DFT results

Within r2SCAN, NaPd3Hg5 [P6/mmm] is found to have a density ρ of 11.14 g/cm^3, an energy relative to competing phases of 26 meV atom⁻¹, a cohesive energy of 1.97 eV per atom and a density of states at the Fermi level of 0.32 per eV per atom.
Within r2SCAN, NaCaLuZn3O6 [P212121] is found to have a B0 of 120 GPa.